According to GGA-PBEsol, CuSiP2 (I-42d) has a heat of formation of -0.1 eV/atom.
At the WC level, a neutral Cr self-interstitial (Cr(i)) in AgCrTiS4 (P2/m) (supercell size: 28 atoms) (remark: doubtful: the moment doesn't fit the electron count, so bands are partly filled on this k-mesh) shows a net μ_spin per cell of 16.2 μB and a highest spin moment of any atom of 3.931 μB.
According to r²SCAN+D3(BJ), Ba3Ga4Si2 (110) (C2/m) (16.2 Å thick film) has an electron work function of 3.1 eV.
At the GGA-PBEsol level, a neutral Ca self-interstitial (Ca(i)) in Ca2Ir4ZnP3 (P-4m2) (supercell size: 30 atoms) shows a mean density of states in a window of roughly ±0.4 eV centred on EF of 0.369 states/eV per atom.